Q: What does PBEsol+U+V give for rhombohedral Ni4SrO8 [R-3m] (element: Ni)?
A: The average linear-response Hubbard U is 9.52 eV, the average metal–ligand intersite Hubbard V from linear response is 1.26 eV and the d-state share of the valence band edge calculated with PBEsol+U+V is 17 %.

Q: What does PBEsol+U+V give for triclinic CuGd3O6 [P-1] (element: Cu)?
A: The average linear-response Hubbard U is 12.15 eV, the average metal–ligand intersite Hubbard V from linear response is 1.21 eV and the d-state share of the valence band edge calculated with PBEsol+U+V is 0.00 %.